Task: estimate the r2SCAN result for Y8PtIn2 (C2/m).
Answer: bare Drude plasma energy 1.78 eV, minimum principal-axis bare plasma energy ħω_p,min 1.69 eV, energy of the lowest plasmon mode 12.18 eV, −ε′/ε″ (633 nm) 0.27, solar absorptance at zero transmittance 44 % and light transmittance τ<sub>v</sub> of a 10 nm layer 32 %

Q: What does r2SCAN give for TmAl<sub>2</sub> (Fd-3m)?
A: The bare Drude plasma energy is 4.07 eV, the energy of the lowest plasmon mode is 15.05 eV, the solar absorptance at zero transmittance is 39 %, the light transmittance τ<sub>v</sub> of a 10 nm layer is 12 % and the average interband contribution to Im(ε) in the 800–2500 nm range is 31.

Task: estimate the r2SCAN result for Y<sub>3</sub>NiSn<sub>5</sub> (P-62m).
Answer: bare Drude plasma energy 3.90 eV, minimum principal-axis bare plasma energy ħω_p,min 3.14 eV, energy of the lowest plasmon mode 13.69 eV, −ε′/ε″ (633 nm) 0.13, solar absorptance at zero transmittance 40 % and light transmittance τ<sub>v</sub> of a 10 nm layer 22 %

Task: estimate the r2SCAN result for Sc<sub>4</sub>Pt<sub>2</sub>Cu (R-3m).
Answer: bare Drude plasma energy 3.34 eV, minimum principal-axis bare plasma energy ħω_p,min 3.23 eV, energy of the lowest plasmon mode 12.12 eV, −ε′/ε″ (633 nm) 0.41, solar absorptance at zero transmittance 47 % and light transmittance τ<sub>v</sub> of a 10 nm layer 49 %

Q: What does r2SCAN give for YBi<sub>2</sub>O<sub>4</sub>Te (P4/mmm)?
A: The bare Drude plasma energy is 3.15 eV, the minimum principal-axis bare plasma energy ħω_p,min is 0.30 eV, the energy of the lowest plasmon mode is 12.55 eV, the solar absorptance at zero transmittance is 69 %, the light transmittance τ<sub>v</sub> of a 10 nm layer is 88 % and the energy width ΔE of the hyperbolic window is 0.87 eV.

Q: What does r2SCAN give for Mg2Pd5Bi (Pbam)?
A: The bare Drude plasma energy is 3.60 eV, the minimum principal-axis bare plasma energy ħω_p,min is 3.18 eV, the −ε′/ε″ (633 nm) is 0.47, the solar absorptance at zero transmittance is 35 %, the light transmittance τ<sub>v</sub> of a 10 nm layer is 24 % and the energy width ΔE of the hyperbolic window is 0.00 eV.

Q: What does r2SCAN give for Hf<sub>2</sub>Ni<sub>5</sub>Cu<sub>2</sub> (C2/m)?
A: The bare Drude plasma energy is 3.60 eV, the minimum principal-axis bare plasma energy ħω_p,min is 2.53 eV, the energy of the lowest plasmon mode is 15.30 eV, the −ε′/ε″ (633 nm) is 0.31, the solar absorptance at zero transmittance is 37 % and the light transmittance τ<sub>v</sub> of a 10 nm layer is 22 %.

Q: What does r2SCAN give for Y<sub>2</sub>FeZnC (P4/mmm)?
A: The bare Drude plasma energy is 2.70 eV, the minimum principal-axis bare plasma energy ħω_p,min is 2.21 eV, the energy of the lowest plasmon mode is 14.42 eV, the solar absorptance at zero transmittance is 49 %, the light transmittance τ<sub>v</sub> of a 10 nm layer is 23 % and the energy width ΔE of the hyperbolic window is 0.00 eV.

Task: estimate the r2SCAN result for AgMo<sub>6</sub>Se<sub>8</sub> (R-3).
Answer: bare Drude plasma energy 1.47 eV, minimum principal-axis bare plasma energy ħω_p,min 1.41 eV, energy of the lowest plasmon mode 21.61 eV, solar absorptance at zero transmittance 61 %, light transmittance τ<sub>v</sub> of a 10 nm layer 31 % and energy width ΔE of the hyperbolic window 0.00 eV

Task: estimate the r2SCAN result for La2AgZn4Al3 (P-4m2).
Answer: bare Drude plasma energy 4.48 eV, minimum principal-axis bare plasma energy ħω_p,min 4.21 eV, energy of the lowest plasmon mode 12.71 eV, −ε′/ε″ (633 nm) 0.13, solar absorptance at zero transmittance 40 % and light transmittance τ<sub>v</sub> of a 10 nm layer 23 %

Q: What does r2SCAN give for Ca<sub>5</sub>Pt<sub>2</sub>In (I4/mcm)?
A: The bare Drude plasma energy is 2.07 eV, the minimum principal-axis bare plasma energy ħω_p,min is 2.01 eV, the energy of the lowest plasmon mode is 10.20 eV, the −ε′/ε″ (633 nm) is 0.43, the solar absorptance at zero transmittance is 42 % and the light transmittance τ<sub>v</sub> of a 10 nm layer is 35 %.

Task: estimate the r2SCAN result for Ti<sub>6</sub>PdGe (Pm-3).
Answer: bare Drude plasma energy 2.57 eV, energy of the lowest plasmon mode 16.45 eV, −ε′/ε″ (633 nm) 0.72, solar absorptance at zero transmittance 35 %, light transmittance τ<sub>v</sub> of a 10 nm layer 27 % and average interband contribution to Im(ε) in the 800–2500 nm range 62